{"compound": "(101) surface of α-cristobalite SiO2 with 4.9 Q³ silanols/nm²", "system": "band of the bend of OH bonded to Hf and Si (mixed with the O-C stretch of CH3 bonded to O; one mode per cell) at the reacting site after the step O-Hf(OMe)3* + H2S → O-Hf(OMe)2(SH)* + MeOH (earlier: Hf(OMe)4 monomer binds at O-H and loses OMe as MeOH), in-plane cell area of 1.6 nm²", "method": "r²SCAN+rVV10", "remark": "the product may have lower forms", "contribution of the assigned motion to the band [%]": 61}
{"compound": "hydroxyl-covered (0001) face of alpha-Al2O3 with 15.3 bridged OH groups/nm²", "system": "band of the symmetric Si-Cl stretch of Cl bonded to Si (mixed with the motion of the slab's own bonds; skeletal bend at Al bonded to six O; one mode per cell) at the reacting site after the step O-H* + Si(nPr)Cl3 → O-Si(nPr)Cl2* + HCl, in-plane cell area of 1.4 nm²", "method": "r²SCAN+rVV10", "remark": "the product may have lower forms; less sure, as it couples to atoms that were held", "contribution of the assigned motion to the band [%]": 44}